| crystal | space group | case | functional | remark | result |
|---|---|---|---|---|---|
| Si | Fd-3m | Bi on Si's site at the Frank partial of vacancy type, Burgers vector 1/3⟨111⟩, line along ⟨110⟩, fault plane (111), core structure: 5/7 ring, with every atom fourfold, one defect per 15.4 Å of line | DFT-r2SCAN | not checked against measurements | core-site defect level (+1/0) above bulk E$_v$ 0.48 eV |
| SiC (carborundum) | P6$_3$mc | substitutional P on the C site at the C-core 30° Shockley partial in the basal plane, 4H polytype, Burgers vector 1/3⟨1-100⟩, line along ⟨11-20⟩, glide plane (0001), core structure: glide set, with its core atoms paired along the line, one defect per 12.3 Å of line | DFT-r2SCAN | not checked against measurements | core-site defect level (+1/-1) above bulk E$_v$ 1.67 eV |